compound & space group & system & functional & remark & VBM depth below vacuum [eV] & lab value \\
\hline
SSeSn & #156 & two-dimensional crystal, 4 monolayers & PBE+D3(BJ) & doubtful & 6.30 & - \\
(110)-oriented BN surface & #216 & t_film = 7.6 Å & WC & - & 6.48 & - \\
(11-20)-oriented CGeSn2 surface & #160 & t_film = 5.9 Å & DFT (PBEsol) & - & 4.38 & - \\
SrCaTi2O6 & I-42m & (100) surface, 10.9 Å film & DFT (PBE) & - & 6.19 & - \\
HfSSe & C2/m & sheet, 3 layers & r²SCAN+D3(BJ) & - & 6.08 & - \\
(11-20)-oriented Al2AsP surface & #160 & t_film = 5.9 Å & HSE03 & - & 5.79 & - \\
AlF4Li & - & (110) slab, film thickness ~9 Å & DFT (PBEsol) & - & 9.65 & - \\
GaInSe2 & #186 & two-dimensional crystal, 3 monolayers & PBE+D3(BJ) & doubtful & 5.68 & - \\
Ge2SeSn2Te3 & #6 & two-dimensional crystal, 2 monolayers & DFT-LDA & doubtful & 4.00 & - \\
Si & C2/m & (001) surface, 14.1 Å film, hydrogen-capped & TPSS & - & 4.85 & - \\
(10-10)-oriented F6K2Ti surface & #164 & t_film = 4.9 Å & DFT (PBEsol) & - & 7.23 & - \\
BiSbTe3 & - & two-dimensional crystal & HSE06 hybrid DFT & - & 5.40 & - \\
(100)-oriented t-O2Zr surface & - & t_film = 5.4 Å & DFT (PBEsol) & - & 4.97 & - \\
In2AlP3 & Cc & (010) surface, 18.2 Å film & DFT (PBEsol) & - & 5.39 & - \\
(010)-oriented O2Si surface & #33 & t_film = 14.1 Å & DFT (PBE) & - & 8.01 & O2Si (amorphous): ionisation energy 9.4 eV \\
(010)-oriented baddeleyite-type HfO2 surface & - & t_film = 7.7 Å & DFT (PBEsol) & - & 3.75 & - \\
(11-20)-oriented MgO4Zn3 surface & #160 & t_film = 4.8 Å & DFT (PBEsol) & - & 5.72 & - \\
O3Pb2Sn & #11 & two-dimensional crystal, 2 monolayers & HSE06@PBE & - & 4.52 & - \\
(110)-oriented rock salt ILi surface & - & t_film = 10.5 Å & RPBE & - & 5.68 & ILi (Fm-3m): ionisation energy 7.3 eV (photoemission threshold) \\
Sb4Se3Te3 & #6 & two-dimensional crystal, 2 monolayers & DFT (PBE) & doubtful & 4.99 & - \\
BiMnSbTe4 & #160 & two-dimensional crystal, 1L nanosheet & r2SCAN meta-GGA & - & 4.70 & - \\
MoSe3TeW & #26 & two-dimensional crystal, 2 monolayers & PBE+D3(BJ) & doubtful & 5.26 & - \\
AlBN2 & - & (11-20) film, about 7 Å thick ({110} on the underlying cubic axes) & HSE03 & - & 5.50 & - \\
GeSiO4 & I41md & (110) surface, 8.6 Å film & PBE0 & - & 10.20 & - \\